RbK2PuBr6 (space group P21/c) by r2SCAN+rVV10 -> theoretical energy band gap 1.1 eV